DFT results

With r²SCAN, we obtain for CaRh2TlSi [I4mm, no. 107] (P = 5 GPa) a volume of 18.5 Å³ per atom.
With HSE, we obtain for ordered In0.5Al0.5N [P3m1, no. 156] (P = 7.5 GPa) a volume of 12.3 Å³ per atom.